Computed values

Q: What does DFT-r2SCAN give for a (010) slab of TiTaAl4 (Amm2) (5.9 Å thick layer)?
A: The work function is 4.33 eV.